DFT results

| crystal | symmetry | theory | magnetic moment per atom [μ_B/atom] |
|---|---|---|---|
| RhAg | Pm-3m | rVV10 | 0.55 |